{"formula": "monoclinic Ga2S3(0 1 0) surface", "sg": "No. 9", "case": "12.8 Å thick layer", "xc": "DFT (PBE)", "electron affinity χ [eV]": 3.85}
{"formula": "GeSiO4", "sg": "P-421m", "case": "(100) surface, 8.7 Å film", "xc": "PBEsol+D3(BJ)", "electron affinity χ [eV]": 5.63}
{"formula": "AgInS2(0 1 0) surface", "sg": "No. 33", "case": "16.3 Å thick layer", "xc": "DFT-LDA", "electron affinity χ [eV]": 5.15}
{"formula": "CsCl-type KI(1 1 0) surface", "case": "9.2 Å thick layer", "xc": "PBE0@PBE", "electron affinity χ [eV]": 1.45, "experiment": "KI (Fm-3m): electron affinity 1.1 eV"}
{"formula": "GaAl2NP2(1 0 0) surface", "sg": "No. 119", "case": "5.5 Å thick layer", "xc": "HSE06@PBE", "electron affinity χ [eV]": 4.44}
{"formula": "GeSiCSn", "sg": "R3m", "case": "(11-20) surface, 3.8 Å film", "xc": "DFT (PBEsol)", "electron affinity χ [eV]": 4.03}
{"formula": "Al2O3", "case": "thin film exposing the (0001) face, t ≈ 9 Å, outermost Al atoms replaced with Ga", "xc": "PBE0@PBE", "electron affinity χ [eV]": 1.59}
{"formula": "beta-Si3N4(0001) surface", "case": "5.9 Å thick layer", "xc": "PBE0@PBE", "electron affinity χ [eV]": 3.05, "experiment": "Si3N4 (amorphous): electron affinity 2 eV"}
{"formula": "W2Se3S", "sg": "No. 8", "case": "two-dimensional (2D) nanosheet, thickness of 2 layers", "xc": "r2SCAN+D3(BJ)", "remark": "doubtful", "electron affinity χ [eV]": 3.77}
{"formula": "SnGeS2Se2", "sg": "No. 6", "case": "two-dimensional (2D) nanosheet, 1 layer thick", "xc": "HSE06@PBE", "remark": "doubtful", "electron affinity χ [eV]": 5.57}
{"formula": "SnGe4Te5(0 1 0) surface", "sg": "No. 8", "case": "6.3 Å thick layer", "xc": "DFT (PBEsol)", "remark": "doubtful: the cell's symmetry or starting geometry may have kept it from a lower structure", "electron affinity χ [eV]": 4.34}
{"formula": "Al2NP(11-20) surface", "sg": "No. 156", "case": "10.5 Å thick layer", "xc": "r2SCAN+rVV10", "electron affinity χ [eV]": 3.82}
{"formula": "CdCl2", "case": "neutral chlorine vacancy (V_{Cl}) in a sheet, in-plane strain εxx = εyy = +0.8%, 36 atoms per cell", "xc": "HSEsol", "remark": "doubtful", "electron affinity χ [eV]": 4.43}
{"formula": "Al3As2Sb", "sg": "Imm2", "case": "(100) surface, 10.3 Å film", "xc": "DFT (PBE)", "electron affinity χ [eV]": 4.48}
{"formula": "Al2PSb", "sg": "R3m", "case": "(11-20) surface, 6.2 Å film", "xc": "DFT-LDA", "electron affinity χ [eV]": 5.19}
{"formula": "GeSi3O8", "sg": "Immm", "case": "(010) surface, 9.0 Å film", "xc": "DFT-LDA", "electron affinity χ [eV]": 5.07}
{"formula": "Sb2SSeTe", "sg": "No. 160", "case": "two-dimensional (2D) nanosheet, thickness of 3 layers", "xc": "r2SCAN+D3(BJ)", "remark": "doubtful", "electron affinity χ [eV]": 4.45}
{"formula": "InAlSeTe", "sg": "No. 156", "case": "two-dimensional (2D) nanosheet, 1 layer thick", "xc": "optB88-vdW", "remark": "doubtful", "electron affinity χ [eV]": 4.37}
{"formula": "HfZrO4(0 1 0) surface", "sg": "No. 59", "case": "7.2 Å thick layer", "xc": "HSE06@PBE", "electron affinity χ [eV]": 1.70}
{"formula": "AlN(1 1 0) surface", "sg": "No. 216", "case": "6.2 Å thick layer", "xc": "HSE06@PBE", "electron affinity χ [eV]": 2.93, "experiment": "AlN (wurtzite, P63mc): electron affinity 1.9 eV (298 K)"}
{"formula": "As2Se3", "sg": "No. 12", "case": "two-dimensional (2D) nanosheet, 1 layer thick", "xc": "DFT-LDA", "electron affinity χ [eV]": 4.42}
{"formula": "Ga3As2Sb", "sg": "P3m1", "case": "(11-20) surface, 6.2 Å film", "xc": "vdW-DF-cx", "electron affinity χ [eV]": 4.81}
{"formula": "BiSbSe2Te", "sg": "No. 160", "case": "two-dimensional (2D) nanosheet, thickness of 3 layers", "xc": "DFT-LDA", "electron affinity χ [eV]": 4.93}
{"formula": "monoclinic NaOH", "sg": "P21/m", "case": "(010) surface, 10.1 Å film", "xc": "HSE06@PBE", "electron affinity χ [eV]": 1.31}